First-principles data

TS2 for cleavage of the Si–N bond of Si(NH2)3–NH2 (silicon nitride cluster model) by aqueous H3PO4, 4 further explicit waters, etchant at 1 mol/L, associative path; at this point: 3 H transfers
functional: ωB97M-V/SMD//B3LYP-D4
Si-N Wiberg bond order (bond to the leaving group): 0.83
IAO charge on the central Si atom: 1.73 e
partial charge on the leaving nitrogen from intrinsic atomic orbital analysis: -1.04 e